C7H9NO6S in P-1, at 0.5 GPa | r2SCAN+D3(BJ) (remark: without LO-TO splitting) | top optical phonon 3238 cm⁻¹
β-PbO in Pbcm, +1% uniaxial strain along [010] | AK13 | calculated band gap 3.02 eV [expt.: unstrained PbO (massicot (β), Pbcm): band gap 2.8 eV (approximate value)]
Co3Pd5 in P4/mmm | PET-OMat-S (machine-learned potential) | volume 13.8 Å³ per atom
MgZrSe2 in #194 | MACE-MPA-0+D3(BJ) (machine-learned potential) | shear modulus (Hill average) 52.98 GPa | Young's modulus (Hill average) 135.5 GPa | elastic constant C11 147.6 GPa | elastic constant C12 59.91 GPa | elastic constant C13 80.89 GPa | elastic constant C33 198.3 GPa
Li3POSe3 in #8 | SevenNet-0 (machine-learned potential) | lowest optical phonon at the zone centre (negative if imaginary) 52.15 cm⁻¹
Ba2GaNbO6 in #123, -2.4% uniaxial strain parallel to [100] | GW (G0W0@PBEsol) | calculated smallest direct gap 2.813 eV
Mg3Pd4Hg2 in #164 | DFT-PBEsol | energy of formation -0.49 eV per atom
CoCu2Sn4 in #12 | DFT (r2SCAN) | volume 18.7 Å³ per atom